With DFT-r2SCAN, we obtain for the Be-Zr compound Be2Zr (space group P6/mmm, #191) an E_form of -0.19 eV per atom.

Calculations on aluminum gallium selenide (AlGa3Se4) (space group C2, #5) with r2SCAN+D4 (remark: without LO-TO splitting) yield a highest phonon wavenumber at q = 0 (without LO–TO splitting) of 389 cm⁻¹.

With PET-MAD-S 1.6 (machine-learned potential), we obtain for calcium cadmium telluride (Ca2CdTe3) (space group P-3m1, #164) a lowest optical phonon frequency at Γ (imaginary shown as negative) of 54.73 cm⁻¹.

Calculations on the K-Mg-Bi compound KMgBi (space group P4/nmm, #129) (pressurized to 4 GPa) with DFT-r2SCAN yield a relative volume change of -12.23 %.

With DFT-HSE06, we obtain for KYIn2I5Cl (space group P1) a lowest optical phonon frequency at Γ (imaginary shown as negative) of 25.55 cm⁻¹.

With rSCAN, we obtain for Co2Al3 (space group I4/mmm) a calculated energy gap of 0.00 eV.

With DFT-PBEsol, we obtain for the Mg-La-Hf compound Mg6LaHf (space group P4/mmm, #123) a density of states N(E) averaged over approximately E_F ± 0.2 eV of 0.541 states/eV per atom, an isotropic shear modulus μ (Hill approximation) of 30.46 GPa, a VRH-averaged elastic modulus E of 74.48 GPa, an elastic stiffness constant C11 of 103.5 GPa, an elastic stiffness constant C12 of 4.38 GPa and an elastic stiffness constant C13 of 30.67 GPa.

With DFT (LDA), we obtain for strontium yttrate (space group Fd-3m, #227) an E_form of -3.69 eV per atom.

With PET-OMat-S (machine-learned potential), we obtain for SrCa2LaRh (space group P4/mmm) an isotropic shear modulus μ (Hill approximation) of 16.99 GPa, a VRH-averaged elastic modulus E of 42.41 GPa, an elastic stiffness constant C11 of 47.79 GPa, an elastic stiffness constant C12 of 12.01 GPa, an elastic stiffness constant C13 of 17.94 GPa and an elastic stiffness constant C33 of 66.02 GPa.

Calculations on C2SiTi (space group P3m1, #156) (pressurized to 12 GPa) with DFT-r2SCAN (remark: without LO-TO splitting) yield a highest phonon wavenumber at q = 0 (without LO–TO splitting) of 791 cm⁻¹.

Calculations on vanadium(IV) selenide (space group P63mc, #186) with BEEF-vdW yield a calculated energy gap of 0.00 eV.

Calculations on L12 FeNi3 (+1.2% isotropic strain within the (001) plane) with EAM (force field) yield a strain energy per atom of 1.403 meV atom⁻¹ and an average in-plane stress (tensile positive) of 1.608 GPa.

Calculations on iron gallium silicide (FeGaSi) (space group F-43m, #216) (with the lattice vectors of FeGaGe) with LDA (VWN) yield a density of states N(E) averaged over approximately E_F ± 0.2 eV of 0.842 states/eV per atom, a ⟨v_F⟩ of 4.152 10⁵ m/s and a highest spin magnetic moment among all atomic sites of 0.000 μ_B.

Calculations on AsCd4CsP2 (space group P4/mmm, #123) with r2SCAN+D3(BJ) yield an atomic volume of 26.3 Å3/atom.

Calculations on titanium tantalum niobium carbide (Ti3Ta2NbC6) (space group P-3m1, #164) with DFT-HSE06 yield a density of states N(E) averaged over approximately E_F ± 0.4 eV of 0.241 states/eV per atom.

With DFT-PBEsol, we obtain for NbMoSSe3 (space group P3m1) a density of states N(E) averaged over approximately E_F ± 0.2 eV of 0.511 states/eV per atom.

With TPSS, we obtain for SrFe2O6 (space group P-31m) (remark: not the ground state; doubtful: it includes the strain energy of another functional's geometry) an E_form of -1.55 eV per atom.

With DFT-PBEsol, we obtain for B3CNb2Zr2 (space group Cmmm, #65) a K_0 of 223 GPa.

Calculations on beryllium zinc sulfide (BeZnS2) (space group P-4m2, #115) with PET-OMat-S (machine-learned potential) yield an atomic volume of 17.2 Å3/atom.

Calculations on Mg4S3Se2Zn (space group R3m, #160) (-1% isotropic strain within the (0001) plane) with LDA+U yield a strain energy per atom of 1.573 meV atom⁻¹ and an average in-plane stress (tensile positive) of -1.103 GPa.

Calculations on the Au-Ag-Cu compound Au2AgCu (space group P4/mmm, #123) with r2SCAN+D3(BJ) yield an E_form of -0.07 eV per atom.

With DFT-PBEsol, we obtain for half-Heusler GeHfPt (space group F-43m, #216) an E_form of -1.00 eV per atom.

Calculations on CdK2STe3Th (space group Pm, #6) with DFT-r2SCAN yield a total (electronic + ionic) dielectric constant of 10.8.

Calculations on hafnium zirconium platinum sulfide (HfZr2PtS8) (space group C2/m, #12) with LC-ωPBE yield a calculated energy gap of 5.63 eV.